Simulation summary

At the ωB97X-D3(BJ) level, the transition state (TS) of the gas-phase silylation Mo(N(CH₃)₂)4 + Si₂H₆ → Mo(N(CH₃)₂)3(SiH₃) + SiH₃N(CH₃)₂ (on the singlet surface) shows an abs(ν_imag) of 172 1/cm, a bond length d_Mo–Si of the additional bond between the two reacting species of 2.59 Å, a MBO of the extra Mo–Si bond between the two reactants of 0.42, a bond length d_Mo–H of the additional bond between the two reacting species of 2.11 Å, a MBO of the extra Mo–H bond between the two reactants of 0.24 and a Hirshfeld charge of the first reactant fragment of 0.21 e. At the ωB97X-D3(BJ) level, the transition state for the gas-phase protolysis reaction Mo(OH)₂Cl₂ + H₂O → Mo(OH)₃Cl + HCl (on the triplet surface) shows an abs(ν_imag) of 785 1/cm, a Hirshfeld charge of the first reactant fragment of -0.02 e and a N_α − N_β on the first reactant fragment of 1.96. According to ωB97X-D3(BJ), the transition state of the gas-phase silylation MoCp2Cl2 + SiH4 → Mo(SiH3)CpCl2 + CpH (on the singlet surface) has an abs(ν_imag) of 671 1/cm, a bond length d_Mo–H of the additional bond between the two reacting species of 1.69 Å, a MBO of the extra Mo–H bond between the two reactants of 0.49, a bond length d_C–Si of the additional bond between the two reacting species of 2.74 Å, a MBO of the extra C–Si bond between the two reactants of 0.14 and a Hirshfeld charge of the first reactant fragment of 0.14 e. At the ωB97X-D3(BJ) level, the transition state of the gas-phase protolysis WCl6 + HBr → WBrCl5 + HCl (singlet path) shows an abs(ν_imag) of 400 1/cm and a Hirshfeld charge of the first reactant fragment of -0.09 e. At the ωB97X-D3(BJ) level, the transition state of the gas-phase ligand exchange MoO2(acac)2 + BH3 → MoH(O)2(acac) + BH2OC(CH3)(CHC(CH3)(O)) (singlet path, step 2 of 2; acac: acetylacetonate) shows an abs(ν_imag) of 82 1/cm and a Hirshfeld charge of the first reactant fragment of 0.05 e. According to ωB97X-D3(BJ), the transition state for the gas-phase protolysis reaction GeCl₃OH + H₂O → GeCl₂(OH)₂ + HCl (on the singlet surface) has an abs(ν_imag) of 204 1/cm and a Hirshfeld charge of the first reactant fragment of -0.19 e. According to ωB97X-D3(BJ), the transition state of the gas-phase protolysis SnClI3 + HI → SnI4 + HCl (singlet path) has an abs(ν_imag) of 644 1/cm and a Hirshfeld charge of the first reactant fragment of 0.01 e. According to ωB97X-D3(BJ), the transition state of the gas-phase protolysis NbI5 + HN(CH3)2 → Nb(N(CH3)2)I4 + HI (singlet path, step 2 of 2) has an abs(ν_imag) of 825 1/cm and a Hirshfeld charge of the first reactant fragment of -0.06 e. At the ωB97X-D3(BJ) level, the transition state of the gas-phase protolysis MoHCp(CO)3 + N2H4 → MoH(NH2NH)(CO)3 + CpH (singlet path) shows an abs(ν_imag) of 1310 1/cm and a Hirshfeld charge of the first reactant fragment of -0.15 e. According to B3LYP-D4/C-PCM, the second transition state in the aqueous cleavage of the Si-N bond of Si(NHSiH3)3-NH2 (a cluster model of silicon nitride) by HO2⁻ (keeping its O-O bond) (3 further explicit waters, etchant at 1 mol/L, associative path; at this point: H transfer) has a magnitude of the unstable-mode frequency of 1012 1/cm. According to ωB97X-D3(BJ), the gas-phase silyl-transfer TS leading from the reactants RhCl(PF₃)₂ and SiHCl₃ to the products Rh(SiCl₃)(PF₃)₂ and HCl (reaction step 1 of 2 on the singlet potential energy surface) has an abs(ν_imag) of 231 1/cm, a bond length d_Rh–H of the additional bond between the two reacting species of 1.55 Å, a MBO of the extra Rh–H bond between the two reactants of 0.73 and a Hirshfeld charge of the first reactant fragment of 0.07 e. At the ωB97X-D3(BJ) level, the transition structure for formation of Si(CH₃)₄ and Al(CH₃)₂Br via gas-phase ligand exchange of SiBr(CH₃)₃ with Al(CH₃)₃ (on the singlet surface) shows an abs(ν_imag) of 240 1/cm and a Hirshfeld charge of the first reactant fragment of 0.13 e.